DFT results

Compound & Space group & Case & Method & Average nearest-neighbour interatomic distance [Å] & Shortest Nb–neighbor distance in the first coordination shell [Å] & Longest center-to-vertex distance in the Nb coordination polyhedron [Å] \\
\hline
Ti3Nb2C4 & C2/m & -3.6% biaxial strain in the (010) plane, other dimensions held & r2SCAN & 2.072 & 2.111 & 2.156 \\